Simulation summary

crystal & space group & theory & result \\
\hline
Pd6CuIn5 & C2/m & r²SCAN+D3(BJ) & density of states within about 0.4 eV of the Fermi level 0.357 states/eV per atom \\
Tb₂O₂Te & I4/mmm, #139 & PBEsol+SOC & net magnetic moment 2.4 μB per atom \\